At the r2SCAN-L level, monoclinic Ag2HgSiSSe3 (space group Cm) shows a calculated band gap of 0.5 eV.